First-principles data

With r²SCAN, we obtain for WOCl4 (I4) a calculated smallest direct band-gap energy E$_{g}$,dir of 2.33 eV.